First-principles data

* Pb1 S2 Sn1, thin (10-10)-oriented layer, about 8 Å thick ({211} on the underlying cubic axes), with Hg for the outermost Pb: N12-SX calculated lowest direct bandgap 0.782 eV
* Al1 Cr1, thin (110)-oriented layer, about 11 Å thick, with In for the outermost Al: DFT (r2SCAN) (remark: doubtful) magnetization M 0.22 Bohr magnetons per atom
* Mo1 Pt4 Rh4 (110) surface (I4/mmm, no. 139), 11.5 Å film: SOGGA density of states within about 0.2 eV of the Fermi energy 1.068 states/eV per atom
* LaPd2Sn2 (C2/m): vdW-DF-C09 mean atomic volume 22.8 A^3/atom